DFT-PBEsol gives the point defect Cd_Na in C15 NaAu₂ (1 out of 8) (remark: doubtful: it includes the strain energy of another functional's geometry) a substitution energy E_sub of 0.59 eV.
WC gives a sheet of Cu3Bi2 (P-3m1) (1 layer) (remark: doubtful) a N(E) within ~0.2 eV of EF of 0.346 states/eV per atom.
DFT (LDA) gives the (112̄0) facet of C1 N1 Ti1 W1 (P3m1) (8.6 Å thick film) a workfunction of 4.45 eV.
HSE06@PBE gives a free-standing 2D crystal of Al2 S1 Se1 (R3m) (thickness 1 layer) a theoretical minimum direct band gap of 3.476 eV.